Simulation summary

amorphous InGaZnO4 cooled from the melt at 3 K/ps, O atom (bonded to 2 In and 1 Zn; 3.17 Å from the defect) at interstitial H (charge +1; as a hydroxyl; nearest metals Zn at 2.5 Å, In at 2.6 Å, Ga at 2.9 Å, Zn at 2.9 Å and Zn at 3.1 Å) by LAK on r2SCAN geometries (remark: such values missed their lab check; a learned potential made the glass; includes a lasting rearrangement of the glass) -> NQCC C_Q for ¹⁷O 4.39 MHz